GaCo3Mn2 (Cmmm, No. 65) / r2SCAN meta-GGA / majority-minus-minority spin polarisation of the current 71 % / minimum plasma frequency over all directions 2.67 eV / free-carrier plasma frequency along the direction where it is highest 4.02 eV / resistivity scaling figure of merit ρ0 × λ 14.3 10⁻¹⁶ Ω m² / ρλ along the best axis 11.8 10⁻¹⁶ Ω m² / resistivity–mean free path product along the least favorable axis 24.1 10⁻¹⁶ Ω m²
(0001) LiBC surface (P63/mmc, No. 194), atoms: as cut / band alignment in G0W0 (on r²SCAN's bands) / G₀W₀ ionisation potential (IP) 3.51 eV / electron affinity from one-shot GW 1.80 eV